Computed values

| crystal | symmetry | system | method | remark | substitution energy [eV] |
|---|---|---|---|---|---|
| AlGa5Sb6 | Pmm2 | Pb replacing Al, 1 in 4 | DFT-HSE06 | doubtful | 1.65 |